rhombohedral CaCo2SnO6 (R32), at 9 GPa by DFT (LDA) (remark: doubtful: the gap is so narrow that the bands may be crossed or inverted) => computed band gap 0.09 eV
orthorhombic Al4TeSeS2 (Fmm2) by MACE-MPA-0 (machine-learned potential) (remark: doubtful: it relaxed to a cell whose proportions differ from the given one's by over 8%) => volume 26.2 Å³/atom
monoclinic TaVO5 (Pm), at 3 GPa by DFT (LDA) => longest distance from O to its first shell of neighbours 2.070 Å, change in volume -2.885 %
ZrTiN2 (P-6m2) by DFT-r2SCAN (remark: doubtful) => mean Fermi velocity 4.188 10⁵ m/s
PbSiP2 (R3m), at 2 GPa by DFT-HSE06 => computed smallest direct gap 1.698 eV
chalcopyrite LiInTe2, +3% biaxial strain in the (001) plane by SevenNet-l3i5 (machine-learned potential) => volume 35.0 Å³/atom
orthorhombic W3Ti2 (Fmmm) by DFT (LDA) => density of states within about 0.2 eV of the Fermi level 1.205 states/eV per atom
rhombohedral YAlN2 (R-3m) by PET-MAD-S 1.6 (machine-learned potential) => volume 11.4 Å³/atom
tetragonal SrZrO3 (I4/mcm) by DFT-PBEsol => hole mass (harmonic mean over directions) 2.242 m_e
HfZr3O8 (P1) by SevenNet-l3i5 (machine-learned potential) => volume 12.1 Å³/atom
cubic CaZrO3 by DFT-HSE06 => computed smallest direct gap 5.345 eV
MoSSe, two-dimensional (2D) nanosheet by DFT (LDA) => electron effective mass 0.49 m_e